Simulation summary

| Crystal | Space group | Case | Theory | Result |
|---|---|---|---|---|
| SnPt2S2Se4 | #12 | N incorporated on the Se sublattice (next to 3 Pt), substitution level 1/12 | r2SCAN+rVV10+SOC | theoretical largest eigenvalue gap in the neighborhood of the Fermi level 0.529 eV; theoretical energy gap between occupied and unoccupied states 0.000 eV |
| TiRu4Al3 | #139 | neutral Al vacancy (site 2 of 2), pure-element reservoirs, 32-atom supercell | DFT-r2SCAN | defect formation enthalpy ΔHf 4.61 eV |
| (111) Pd6Zn2B surface | #225 | film 9.1 angstroms in thickness | DFT-r2SCAN | surface energy 1.41 J/m^2 |
| (001) Pb4SSe2Te surface | #12 | film 14.2 angstroms in thickness | DFT-r2SCAN | surface energy 0.39 J/m^2 |
| WVS2Se2 | #1 | - | r2SCAN+D3(BJ) | lattice constant a 3.236 Å; b lattice parameter 5.616 Å; c 12.79 Å |
| Pt3B2 | #167 | C incorporated on the B sublattice, substitution level 1/16 | DFT-r2SCAN | DOS within ~0.4 eV of EF 0.166 states/eV per atom |
| (11-20) RbLaSe2 surface | #166 | film 4.4 angstroms in thickness | r2SCAN+D3(BJ) | ionization energy 4.96 eV |
| Na | Im-3m | Ti substituting for Na, 1 in 32 | DFT (LDA) | DOS within ~0.4 eV of EF 0.586 states/eV per atom; electron spin polarization in an energy window around EF 18.75 %; largest on-site spin moment 1.906 μB |